Computed values

PBEsol on HSE06 geometries predicts that Au on Si's site in diamond cubic Si (Fd-3m) (charge +1, spin 1, about Cs symmetry) (remark: the ground state is unsure) has a total spin-up minus spin-down population of the Au atoms of 0.28 electrons and a total spin-up minus spin-down population of the Si atoms of 1.72 electrons.
DD-PBE0 on HSE06 geometries gives an Au_Hf center in m-hafnium oxide (charge +2, spin 1/2, about C1 symmetry) a total spin-up minus spin-down population of the Au atoms of 0.00 electrons, a total spin-up minus spin-down population of the Hf atoms of -0.03 electrons and a total spin-up minus spin-down population of the O atoms of 1.03 electrons.
DD-PBE0 on HSE06 geometries predicts that Au on Si's site in alpha-quartz SiO2 (P3221) (charge 0, spin 1/2, about C1 symmetry) has a total spin-up minus spin-down population of the Au atoms of 0.27 electrons, a total spin-up minus spin-down population of the O atoms of 0.74 electrons and a total spin-up minus spin-down population of the Si atoms of -0.01 electrons.